Q: What does PBE give for Y3TaO7 [Cmcm] (+2% biaxial strain in the (001) plane, other dimensions held) (remark: doubtful)?
A: The mean electron effective mass is 1.02 electron masses.